Relaxed structures from a DFT study of Li on Al's site next to S on N's site in AlN (P63mc)

They can include metastable forms, forms that only their symmetry keeps from distorting, and reference structures, such as a clean host or a free molecule. Many lattices were held, and may come from another functional. Learned potentials proposed many of the starting structures, and made any amorphous part.

A supercell with the defect (79 Al, 1 Li, 79 N and 1 S atoms, net moment 1 μB), relaxed in HSE06:
160
Lattice="-12.4285 0 0 6.2142 -5.3817 9.9579 -1.5536 13.4542 0" pbc="T T T"
Al -3.132 1.838 0
Al -7.753 4.499 0.001
Al -9.312 7.161 0
Al -4.658 9.871 0.001
Al -6.236 12.565 0
Al -1.545 9.627 0.085
Al -3.299 12.686 0.089
N -7.758 -0.897 1.898
N -4.664 -0.893 1.902
N -9.313 1.802 1.898
N -6.214 1.791 1.897
N -3.115 1.802 1.903
N -0.019 1.804 1.905
N -10.877 4.476 1.895
N -7.759 4.489 1.908
N -4.663 4.481 1.892
N -1.563 4.487 1.9
N -9.317 7.162 1.907
N -6.212 7.177 1.901
N -3.112 7.165 1.893
N 0 7.162 1.899
N -10.878 9.844 1.898
N -1.564 9.813 1.946
N -7.769 9.868 1.891
N -4.656 9.871 1.9
N -1.599 -0.879 1.95
N -10.884 -0.902 2.151
Al -7.767 0.896 2.482
Al -4.664 0.9 2.493
Al -1.564 0.922 2.519
Al -10.881 0.968 2.487
Al -9.318 3.592 2.478
Al -6.209 3.581 2.482
Al -3.112 3.593 2.494
Al -0.009 3.597 2.487
Al -10.875 6.266 2.482
Al -7.76 6.279 2.494
Al -4.661 6.269 2.481
Al -1.557 6.275 2.491
Al -3.133 8.942 2.516
Al 0.015 8.947 2.514
Al -9.316 8.962 2.473
Al -6.217 8.976 2.476
Al -10.819 11.618 2.485
Al -1.618 11.621 2.497
Al -7.766 11.66 2.488
Al -4.692 11.654 2.521
N -9.321 -1.797 4.387
N -6.215 -1.793 4.387
N -3.116 -1.795 4.405
N -0.017 -1.804 4.394
N -7.768 0.896 4.385
N -4.66 0.894 4.393
N -1.557 0.905 4.407
N 1.548 0.903 4.39
N -9.327 3.584 4.378
N -6.206 3.578 4.377
N -3.107 3.588 4.391
N -0.001 3.592 4.39
N -7.761 6.281 4.41
N -4.649 6.271 4.37
N -1.552 6.277 4.388
N 1.548 6.274 4.379
N -9.323 8.978 4.372
N -6.213 8.984 4.368
N -3.116 8.962 4.399
N 0.002 8.963 4.402
Al -7.763 4.459 4.94
Al -9.34 7.189 4.94
Al -6.178 7.197 4.944
Al -7.764 -0.895 4.977
Al -4.667 -0.899 4.99
Al -1.564 -0.893 4.988
Al 1.545 -0.9 4.966
Al -9.317 1.792 4.974
Al -6.212 1.788 4.977
Al -3.113 1.798 4.99
Al -0.006 1.802 4.986
Al -4.661 4.484 4.98
Al -1.556 4.485 4.984
Al 1.554 4.484 4.977
Al -3.106 7.168 4.986
Al -0.002 7.168 4.983
Al -7.767 9.866 4.976
Al -4.664 9.866 4.992
Al -1.559 9.854 4.986
Al 1.554 9.862 4.981
N -7.763 4.462 6.839
N -9.334 7.189 6.839
N -6.169 7.201 6.825
N -6.22 -3.59 6.868
N -3.094 -3.581 6.874
N 0.003 -3.588 6.88
N 3.105 -3.584 6.875
N -7.77 -0.899 6.873
N -4.662 -0.903 6.885
N -1.551 -0.892 6.88
N 1.549 -0.897 6.866
N -6.213 1.784 6.875
N -3.108 1.792 6.884
N 0.002 1.799 6.88
N 3.107 1.79 6.873
N -4.664 4.477 6.871
N -1.553 4.483 6.882
N 1.561 4.488 6.882
N -3.093 7.179 6.869
N 0.005 7.175 6.878
Al -7.74 6.293 7.195
Al -6.216 -1.8 7.475
Al -3.103 -1.794 7.476
Al -0.002 -1.794 7.465
Al 3.103 -1.789 7.46
Al -7.767 0.892 7.464
Al -4.658 0.89 7.47
Al -1.552 0.9 7.471
Al 1.55 0.895 7.46
Al -6.206 3.579 7.463
Al -3.11 3.588 7.478
Al 0.002 3.592 7.472
Al 3.111 3.584 7.46
Al -4.643 6.278 7.503
Al -1.553 6.28 7.47
Al 1.557 6.285 7.463
Al -6.205 8.985 7.505
Al -3.108 8.966 7.47
Al 0 8.97 7.466
Al 3.108 8.979 7.464
N -4.645 -4.308 9.342
N -4.508 6.204 9.339
N -1.545 -4.482 9.37
N 1.554 -4.477 9.37
N 4.625 -4.433 9.369
N -6.235 -1.768 9.371
N -3.077 -1.755 9.371
N 0.002 -1.794 9.367
N 3.094 -1.77 9.36
N -4.646 0.878 9.369
N -1.539 0.902 9.37
N 1.54 0.889 9.361
N 4.656 0.897 9.367
N -6.191 3.529 9.367
N 3.09 3.547 9.365
N -3.092 3.555 9.374
N 0.009 3.592 9.371
S -7.64 6.349 9.448
N -1.52 6.276 9.364
N 1.526 6.289 9.368
Al -6.198 -3.576 9.947
Al -3.101 -3.554 9.938
Al -4.657 -0.914 9.948
Al -4.644 4.491 9.942
Al -1.556 4.485 9.946
Al -3.083 7.158 9.938
Al -0.006 -3.587 9.954
Al 1.543 -0.896 9.953
Al 4.652 -0.893 9.957
Al -6.192 1.748 9.956
Al 0 1.801 9.955
Al 3.087 1.757 9.952
Li -5.817 7.407 9.954
